DFT results

| crystal | space group | theory | calculated direct gap E$_g$^dir [eV] |
|---|---|---|---|
| HfGeF8 | P42/m | DFT-HSE06 | 8.73 |